Computed values

Within r2SCAN meta-GGA, an H atom (neighbours Zn at 1.94 Å (which has 4 O); nearest O at 2.18 and 2.59 Å) with the most spin in its sphere at interstitial H (charge 0; as H on metal; nearest metals Zn at 1.9 Å, Ga at 2.7 Å, Ga at 3.0 Å, Ga at 3.2 Å and Zn at 3.4 Å) in a-In–Ga–Zn–O with cation ratio In:Ga:Zn = 1:2:1 (remark: a learned potential made the glass; the structure isn't a minimum in HSE06; this form is never the stable one in HSE06) is found to have an atomic s spin population ρs in the PAW sphere of 0.304 electrons. Within LAK on r2SCAN geometries, an In atom (neighbours O at 2.06, 2.06, 2.09, 2.18 and 2.23 Å; nearest metal Zn at 2.89 Å; 3.54 Å from the defect) at an O vacancy holding one H (charge 0; as H on metal; the missing O was bonded to 1 In and 2 Ga; nearest metals Ga at 1.6 Å, In at 2.1 Å, Ga at 2.4 Å, In at 3.5 Å and Zn at 3.5 Å) in underdense amorphous InGaZnO4 of density 5.53 g/cm³ (remark: a learned potential made the glass; this form is never the stable one in HSE06) is found to have an atomic s spin population ρs in the PAW sphere of 0.001 electrons, a p spin population ρp inside the atom's PAW sphere of 0.003 electrons and an on-site d spin population (PAW sphere) of 0.002 electrons. A Ga atom (neighbours O at 1.84, 1.87, 1.91, 1.97 and 2.08 Å; nearest metal Ga at 2.89 Å; 4.48 Å from the defect) at an O vacancy (charge +1; the missing O was bonded to 1 Ga and 2 Zn; nearest metals Ga at 1.9 Å, Zn at 2.3 Å, Zn at 2.5 Å, Ga at 3.3 Å and Ga at 3.5 Å) in amorphous gallium zinc oxide with an atomic Ga:Zn ratio of 5:1 was studied in HSE06 on r2SCAN geometries (remark: a learned potential made the glass; this form is never the stable one in HSE06), where its atomic s spin population ρs in the PAW sphere equals 0.002 electrons, its p spin population ρp inside the atom's PAW sphere equals 0.002 electrons and its on-site d spin population (PAW sphere) equals 0.001 electrons. A Zn atom (neighbours O at 1.94, 1.94, 1.99 and 2.27 Å; H at 1.70 Å; nearest metal In at 3.02 Å; 1.7 Å from the defect) at interstitial H (charge 0; as H on metal; nearest metals Zn at 1.7 Å, Zn at 2.8 Å, Ga at 2.9 Å, In at 3.2 Å and In at 3.3 Å) in a-In–Ga–Zn–O with cation ratio In:Ga:Zn = 2:1:2 was studied in r2SCAN meta-GGA (remark: a learned potential made the glass; the structure isn't a minimum in HSE06; this form is never the stable one in HSE06), where its atomic s spin population ρs in the PAW sphere equals -0.001 electrons, its p spin population ρp inside the atom's PAW sphere equals 0.013 electrons and its on-site d spin population (PAW sphere) equals 0.085 electrons. A Ga atom (neighbours O at 1.79, 1.83 and 1.84 Å; nearest metal Ga at 2.88 Å; 1.75 Å from the defect) at an O vacancy (charge +1; the missing O was bonded to 2 Ga and 1 Zn; nearest metals Ga at 1.7 Å, Ga at 1.7 Å, Zn at 2.2 Å, Zn at 2.7 Å and Zn at 3.6 Å) in amorphous gallium zinc oxide with an atomic Ga:Zn ratio of 1:2 was studied in LAK on r2SCAN geometries (remark: a learned potential made the glass; this form is never the stable one in HSE06), where its atomic s spin population ρs in the PAW sphere equals 0.019 electrons, its p spin population ρp inside the atom's PAW sphere equals 0.056 electrons and its on-site d spin population (PAW sphere) equals 0.016 electrons. A Ga atom (neighbours O at 1.86, 1.90 and 1.92 Å; H at 1.58 Å; nearest metal Ga at 3.02 Å; 1.58 Å from the defect) at an O vacancy holding one H (charge 0; as H on metal; the missing O was bonded to 3 Ga; nearest metals Ga at 1.9 Å, Ga at 2.0 Å, Ga at 2.4 Å, Ga at 3.4 Å and Ga at 3.6 Å) in amorphous Ga2O3 was studied in HSE06 on r2SCAN geometries (remark: a learned potential made the glass; it may ionize in a larger cell; this form is never the stable one in HSE06), where its atomic s spin population ρs in the PAW sphere equals 0.059 electrons, its p spin population ρp inside the atom's PAW sphere equals 0.032 electrons and its on-site d spin population (PAW sphere) equals 0.000 electrons. An O atom (neighbours Ga at 1.88 Å (which has 4 O), Zn at 2.05 Å (4 O), Zn at 2.10 Å (5 O), Zn at 2.14 Å (5 O); 2.47 Å from the defect) at an O vacancy (charge +1; the missing O was bonded to 3 Ga; nearest metals Ga at 1.7 Å, Ga at 1.7 Å, Zn at 3.1 Å, Ga at 3.3 Å and Zn at 3.3 Å) in a-In–Ga–Zn–O with cation ratio In:Ga:Zn = 1:3:2 was studied in HSE06 on r2SCAN geometries (remark: a learned potential made the glass; this form is never the stable one in HSE06), where its atomic s spin population ρs in the PAW sphere equals 0.006 electrons and its p spin population ρp inside the atom's PAW sphere equals 0.047 electrons. Within LAK on r2SCAN geometries, an O atom (neighbours In at 2.03 Å (which has 4 O), In at 2.15 Å (5 O), In at 2.26 Å (6 O); 2.08 Å from the defect) at an O vacancy holding one H (charge 0; as H on metal; the missing O was bonded to 3 In and 1 Zn; nearest metals Zn at 2.1 Å, In at 2.1 Å, In at 2.2 Å, In at 2.4 Å and In at 3.4 Å) in amorphous indium zinc oxide with an atomic In:Zn ratio of 5:1 (remark: a learned potential made the glass; it may ionize in a larger cell; this form is never the stable one in HSE06) is found to have an atomic s spin population ρs in the PAW sphere of 0.005 electrons and a p spin population ρp inside the atom's PAW sphere of 0.076 electrons. An H atom (neighbours Zn at 1.72 Å (which has 4 O), In at 1.85 Å (4 O); nearest O at 2.42 and 2.56 Å) at interstitial H (charge 0; as H on metal; nearest metals Zn at 1.7 Å, In at 1.8 Å, Zn at 2.7 Å, Ga at 3.3 Å and In at 3.4 Å) in amorphous In-Ga-Zn oxide (In:Ga:Zn = 1:1:2) was studied in HSE06 on r2SCAN geometries (remark: a learned potential made the glass; the structure isn't a minimum in HSE06; this form is never the stable one in HSE06), where its atomic s spin population ρs in the PAW sphere equals 0.089 electrons. Within LAK on r2SCAN geometries, an In atom (neighbours O at 2.05, 2.06, 2.11, 2.19 and 2.27 Å; nearest metal Ga at 3.24 Å; 4.85 Å from the defect) at an O vacancy holding two H (charge +1; as H2; the missing O was bonded to 1 In and 2 Ga; nearest metals Ga at 1.9 Å, Ga at 2.2 Å, In at 2.4 Å, Ga at 3.3 Å and Ga at 3.6 Å) in amorphous indium gallium oxide with an atomic In:Ga ratio of 1:5 (remark: a learned potential made the glass; this form is never the stable one in HSE06) is found to have an atomic s spin population ρs in the PAW sphere of 0.005 electrons, a p spin population ρp inside the atom's PAW sphere of 0.002 electrons and an on-site d spin population (PAW sphere) of 0.000 electrons. A Zn atom (neighbours O at 1.95, 1.98, 2.08 and 2.18 Å; H at 1.73 Å; nearest metal Zn at 3.06 Å; 1.73 Å from the defect) at interstitial H (charge 0; as H on metal; nearest metals Zn at 1.7 Å, Zn at 2.0 Å, Zn at 3.0 Å, Zn at 3.2 Å and In at 3.3 Å) in a-In–Ga–Zn–O with cation ratio In:Ga:Zn = 1:1:4 was studied in LAK on r2SCAN geometries (remark: a learned potential made the glass; the structure isn't a minimum in HSE06; this form is never the stable one in HSE06), where its atomic s spin population ρs in the PAW sphere equals -0.016 electrons, its p spin population ρp inside the atom's PAW sphere equals 0.009 electrons and its on-site d spin population (PAW sphere) equals 0.087 electrons. Within HSE06 on r2SCAN geometries, an In atom (neighbours O at 2.09, 2.09, 2.10, 2.14 and 2.34 Å; nearest metal Zn at 2.90 Å; 2.5 Å from the defect) at an O vacancy (charge +1; the missing O was bonded to 2 In and 2 Zn; nearest metals In at 2.0 Å, Zn at 2.0 Å, In at 2.5 Å, Zn at 2.7 Å and Zn at 3.1 Å) in a-In–Ga–Zn–O with cation ratio In:Ga:Zn = 5:1:6 (remark: a learned potential made the glass; it may ionize in a larger cell; this form is never the stable one in HSE06) is found to have an atomic s spin population ρs in the PAW sphere of 0.018 electrons, a p spin population ρp inside the atom's PAW sphere of 0.008 electrons and an on-site d spin population (PAW sphere) of 0.005 electrons.